Crystal	Case	Functional	Remark	Result
bare a-InGaZnO4	band of the rock of CH3 bonded to Al (mixed with the Al-C stretch of CH3 bonded to Al; the 3rd highest in wavenumber of 4 such; one mode per cell) at the reacting site before the step AlMe2* → AlMe* + Me* (earlier: AlMe3 monomer dissociates at its bond to Me), 1.2 nm² cell	rev-vdW-DF2	not checked against measurements; one small patch, and a learned potential made the glass	integrated IR absorption intensity per cell, polarised along the surface normal 1.8 km/mol
Si(110) surface with all other sites capped by H	band of the scissor of AsH2 bonded to Si (one mode per cell) at the reacting site after the step AsH3(g) → AsH2* + H* (at two bonded surface atoms (bare Si and bare Si)), 1.3 nm² cell	r2SCAN+rVV10	not checked against measurements; the product may have lower forms	integrated IR absorption intensity per cell, polarised along the surface normal 0.1 km/mol
alpha-cristobalite SiO2 (101) surface carrying 4.9 × 10¹⁴ single silanols/cm²	band of the Si-O stretch of OH bonded to La and Si (one mode per cell) at the reacting site after the step La-O-H* + Hf(NMe2)4 → La-O-Hf(NMe2)3* + HNMe2 (earlier: LaCp3 binds at O-H and loses Cp as CpH, then H2O replaces the grafted group's Cp with OH, releasing CpH (twice)), 1.6 nm² cell	rev-vdW-DF2	not checked against measurements; other bonds also changed, which the equation doesn't show; the product may have lower forms	integrated IR absorption intensity per cell, polarised along the surface normal 16 km/mol
hydroxyl-covered (0001) face of alpha-Al2O3 with 15.3 bridged OH groups/nm²	band of the bend of OH bonded to two Al (one mode per cell) at the reacting site after the step O-MoCl4* + H2O → O-MoCl3(OH)* + HCl (earlier: MoCl5 binds at O-H and loses Cl as HCl), 1.4 nm² cell	rev-vdW-DF2	not checked against measurements; the product may have lower forms	integrated IR absorption intensity per cell, polarised along the surface normal 13 km/mol
Ge(100)-(2×1) with coadsorbed SH and H (one pair per dimer, all SH along one edge of the dimer row)	band of the Si-S stretch of S bonded to Ge and Si (one mode per cell) at the reacting site after the step S-H* + SiMe3(NMe2) → S-SiMe3* + HNMe2, 1.3 nm² cell	GGA-PBEsol	not checked against measurements; the product may have lower forms	integrated IR absorption intensity per cell, polarised along the surface normal 24 km/mol
OH-terminated amorphous HfO2 (6.7 OH nm⁻²)	band of the symmetric Hf-O stretch of OH bonded to two Hf (2 modes per cell) at the reacting site after the step O-H* + HfCl4 → O-HfCl3* + HCl, 1.2 nm² cell	rev-vdW-DF2	not checked against measurements; one small patch, and a learned potential made the glass; the product may have lower forms; less sure, as it couples to atoms that were held	integrated IR absorption intensity per cell, polarised along the surface normal 2.7 km/mol
clean Rh(111) surface	band of the symmetric Rh-N stretch of N bonded to two C and two Rh (mixed with the motion of the slab's own bonds; one mode per cell) at the reacting site before the step NMe2* + H* → HNMe2 (earlier: HNMe2 dissociates at a bond to H), 1.0 nm² cell	rev-vdW-DF2	not checked against measurements	integrated IR absorption intensity per cell, polarised along the surface normal 1.1 km/mol
bare (0001)-oriented β-Si3N4 surface	band of the antisymmetric C-H stretch of CH3 bonded to N (the highest in wavenumber of 3 such; one mode per cell) at the reacting site after the step SiMe3(NMe2) → SiMe3* + NMe2*, 1.5 nm² cell	GGA-PBEsol	not checked against measurements; the product may have lower forms; rough, from few k-points	sum of the two in-plane components of the infrared intensity per cell 11 km/mol